## C1 Mo2 [P$\bar{3}$1m]
DFT-LDA results
volume: 12.1 Å³/atom

## pyrochlore Lu$_{2}$V$_{2}$O$_{7}$ [Fd$\bar{3}$m]
DFT (PBEsol) results
volume: 10.9 Å³/atom